[DD-r2SCANH] PtBaAs₂O₈ in P3̄, No. 147, Sb_As, 1/6 substitution: computed width of the largest electronic gap close to EF = 4.846 eV, computed highest occupied to lowest unoccupied eigenvalue gap = 4.846 eV
[PBEsol] YK₂SbS₄ in P2/m, No. 10, neutral V_S (next to 2 Sb and 1 Y), supercell size: 32 atoms: computed width of the largest electronic gap close to EF = 1.104 eV, computed highest occupied to lowest unoccupied eigenvalue gap = 1.104 eV